DFT results

Calculations on orthorhombic Hf₅C₄As (space group No. 71) with BLYP yield a DOS near EF (about ±0.2 eV) of 0.175 states/eV per atom.

With WC, we obtain for cubic intermetallic MgZrPd₂ (space group No. 225) a DOS near EF (about ±0.2 eV) of 0.648 states/eV per atom and an average vF of 5.117 10⁵ m/s.

With r2SCAN, we obtain for monoclinic Pb₄Zn₂Se₃Te₃ (space group No. 12) a shortest Pb–neighbor distance in the first coordination shell of 2.989 Å and a maximum distance from Pb to its first-shell neighbors of 3.527 Å.

With MACE-MPA-0 (machine-learned potential), we obtain for UCo6Ge6 (space group P6/mmm) a V/N of 13.6 Å3/atom.

Calculations on orthorhombic intermetallic Ti₅Cd₃ (space group No. 65) with PET-OMat-S (machine-learned potential) (remark: without LO-TO splitting) yield a highest-frequency Γ mode without LO–TO splitting of 215 cm-1.

With HSE06, we obtain for CuAg3Cd2Ge2S4Se4 (space group C2) a computed minimum direct band gap of 1.177 eV.

Calculations on monoclinic Ni₃In₂Te₂ (nickel indium telluride) (space group No. 12) (+0.5% biaxial strain in the (100) plane) with PBEsol yield a V/N of 18.9 Å3/atom.

With PBEsol, we obtain for Cd3Mg3Se2Te4 (space group Cm) an enthalpy of formation of -0.67 eV per atom.